First-principles data

r2SCAN gives CuPtSTe (I-4m2, No. 119) (remark: doubtful: the cell and its end members may not have kept one structure) a mixing enthalpy with respect to P4/mmm PtCuTe2 and P4/mmm PtCuS2 of 71.25 meV per atom.
PBE gives Cu2Pt2STe3 (I4/mmm, No. 139) (remark: doubtful: it includes the strain energy of another functional's geometry) a mixing enthalpy with respect to P4/mmm PtCuTe2 and P4/mmm PtCuS2 of 60.94 meV per atom.